{"formula": "a-Ga-Zn-O (cation ratio Ga:Zn = 5:1)", "case": "Ga atom (bonded to 5 O; 3.71 Å from the defect) at interstitial H (charge +1; as a hydroxyl; nearest metals Ga at 2.4 Å, Ga at 2.6 Å, Ga at 2.6 Å, Ga at 2.8 Å and Ga at 3.4 Å)", "xc": "r2SCAN", "remark": "such values missed their lab check; a learned potential made the glass; includes a lasting rearrangement of the glass", "⁷¹Ga quadrupole coupling constant (C_Q) [MHz]": 23.4, "EFG tensor asymmetry": 0.35}
{"formula": "a-In-Ga-O (cation ratio In:Ga = 1:2)", "case": "Ga atom (bonded to 4 O at 1.83 to 1.91 Å), defect-free quenched configuration #2", "xc": "r2SCAN", "remark": "such values missed their lab check; a learned potential made the glass", "⁷¹Ga quadrupole coupling constant (C_Q) [MHz]": -15.5, "EFG tensor asymmetry": 0.56}
{"formula": "amorphous In-Ga-Zn-O (In:Ga:Zn = 2:1:1)", "case": "Ga atom (bonded to 4 O; 3.64 Å from the defect) at an O vacancy holding two H (charge +2; as one H on metal and a hydroxyl; the missing O was bonded to 3 In and 1 Zn; nearest metals Zn at 1.8 Å, In at 2.1 Å, In at 2.4 Å, In at 2.4 Å and Ga at 3.8 Å)", "xc": "LAK on r2SCAN geometries", "remark": "such values missed their lab check; a learned potential made the glass", "⁷¹Ga quadrupole coupling constant (C_Q) [MHz]": -12.2}
{"formula": "amorphous In-Ga-Zn-O (In:Ga:Zn = 1:2:1)", "case": "Ga atom (bonded to 4 O at 1.81 to 1.93 Å), defect-free quenched configuration #1", "xc": "HSE06 on r2SCAN geometries", "remark": "such values missed their lab check; a learned potential made the glass", "⁷¹Ga quadrupole coupling constant (C_Q) [MHz]": 17.5}
{"formula": "amorphous Ga2O3 (a-Ga2O3)", "case": "Ga atom (bonded to 5 O at 1.88 to 2.00 Å), defect-free quenched configuration #4", "xc": "r2SCAN", "remark": "such values missed their lab check; a learned potential made the glass", "⁷¹Ga quadrupole coupling constant (C_Q) [MHz]": 17.1, "EFG tensor asymmetry": 0.44}
{"formula": "amorphous InGaZnO4 (a-InGaZnO4)", "case": "Ga atom (bonded to 5 O at 1.89 to 2.04 Å), defect-free quenched configuration #2", "xc": "LAK on r2SCAN geometries", "remark": "such values missed their lab check; a learned potential made the glass", "⁷¹Ga quadrupole coupling constant (C_Q) [MHz]": -10.0}
{"formula": "a-Ga-Zn-O (cation ratio Ga:Zn = 2:1)", "case": "Ga atom (bonded to 4 O; 2.90 Å from the defect) at an O vacancy (charge +2; the missing O was bonded to 1 Ga and 2 Zn; nearest metals Ga at 1.9 Å, Zn at 2.9 Å, Ga at 2.9 Å, Zn at 3.0 Å and Zn at 3.1 Å)", "xc": "HSE06 on r2SCAN geometries", "remark": "such values missed their lab check; a learned potential made the glass", "⁷¹Ga quadrupole coupling constant (C_Q) [MHz]": -18.9}
{"formula": "amorphous In-Ga-Zn-O (In:Ga:Zn = 1:4:1)", "case": "Ga atom (bonded to 4 O; 3.66 Å from the defect) at an O vacancy (charge +2; the missing O was bonded to 1 In and 2 Ga; nearest metals Ga at 2.6 Å, In at 2.7 Å, Ga at 3.1 Å, Ga at 3.3 Å and Zn at 3.4 Å)", "xc": "HSE06 on r2SCAN geometries", "remark": "such values missed their lab check; a learned potential made the glass; includes a lasting rearrangement of the glass", "⁷¹Ga quadrupole coupling constant (C_Q) [MHz]": 21.4}
{"formula": "a-Ga-Zn-O (cation ratio Ga:Zn = 1:1)", "case": "Ga atom (bonded to 4 O; 3.73 Å from the defect) at an O vacancy holding one H (charge -1; as H on metal; the missing O was bonded to 2 Ga and 1 Zn; nearest metals Ga at 1.9 Å, Zn at 1.9 Å, Ga at 2.4 Å, Zn at 3.2 Å and Ga at 3.3 Å)", "xc": "LAK on r2SCAN geometries", "remark": "such values missed their lab check; a learned potential made the glass; metals trap two of the electrons, and in HSE06 such forms are almost never as stable as charge +1", "⁷¹Ga quadrupole coupling constant (C_Q) [MHz]": 15.4}
{"formula": "amorphous In-Ga-Zn oxide (In:Ga:Zn = 2:1:2)", "case": "Ga atom (bonded to 4 O; to 5 O without the defect; 3.83 Å from the defect) at interstitial H (charge -1; as a hydroxyl; nearest metals Zn at 2.3 Å, In at 2.5 Å, Zn at 2.5 Å, In at 2.6 Å and Ga at 2.7 Å)", "xc": "r2SCAN", "remark": "such values missed their lab check; a learned potential made the glass; it may ionize in a larger cell; metals trap two of the electrons, and in HSE06 such forms are almost never as stable as charge +1; includes a lasting rearrangement of the glass", "⁷¹Ga quadrupole coupling constant (C_Q) [MHz]": 18.7, "EFG tensor asymmetry": 0.65}
{"formula": "amorphous In-Ga-Zn-O (In:Ga:Zn = 4:2:3)", "case": "Ga atom (bonded to 4 O at 1.81 to 1.97 Å), defect-free quenched configuration #5", "xc": "r2SCAN with semicore states", "remark": "such values missed their lab check; a learned potential made the glass", "⁷¹Ga quadrupole coupling constant (C_Q) [MHz]": 18.9}
{"formula": "amorphous In-Ga-Zn oxide (In:Ga:Zn = 1:1:2)", "case": "Ga atom (bonded to 4 O; 3.98 Å from the defect) at interstitial H (charge +1; as a hydroxyl; nearest metals Zn at 2.4 Å, Zn at 2.6 Å, Zn at 2.9 Å, In at 2.9 Å and In at 3.4 Å)", "xc": "r2SCAN", "remark": "such values missed their lab check; a learned potential made the glass", "⁷¹Ga quadrupole coupling constant (C_Q) [MHz]": -9.7, "EFG tensor asymmetry": 0.74}
{"formula": "a-Ga-Zn-O (cation ratio Ga:Zn = 1:2)", "case": "Ga atom (bonded to 4 O; 3.40 Å from the defect) at interstitial H (charge +1; as a hydroxyl; nearest metals Zn at 2.3 Å, Zn at 2.4 Å, Ga at 2.5 Å, Zn at 2.5 Å and Zn at 2.6 Å)", "xc": "LAK on r2SCAN geometries", "remark": "such values missed their lab check; a learned potential made the glass", "⁷¹Ga quadrupole coupling constant (C_Q) [MHz]": 9.0}
{"formula": "amorphous In-Ga-Zn-O (In:Ga:Zn = 1:3:2)", "case": "Ga atom (bonded to 4 O at 1.83 to 1.86 Å) (the higher in coupling of 2 such), defect-free quenched configuration #2", "xc": "r2SCAN with semicore states", "remark": "such values missed their lab check; a learned potential made the glass", "⁷¹Ga quadrupole coupling constant (C_Q) [MHz]": 21.2}
{"formula": "amorphous In-Ga-Zn-O (In:Ga:Zn = 1:3:6)", "case": "Ga atom (bonded to 5 O at 1.82 to 2.06 Å), defect-free quenched configuration #4", "xc": "HSE06 on r2SCAN geometries", "remark": "such values missed their lab check; a learned potential made the glass", "⁷¹Ga quadrupole coupling constant (C_Q) [MHz]": -11.5}
{"formula": "amorphous In-Ga-Zn-O (In:Ga:Zn = 3:1:2)", "case": "Ga atom (bonded to 5 O at 1.87 to 2.07 Å), defect-free quenched configuration #4", "xc": "r2SCAN", "remark": "such values missed their lab check; a learned potential made the glass", "⁷¹Ga quadrupole coupling constant (C_Q) [MHz]": -13.1, "EFG tensor asymmetry": 0.19}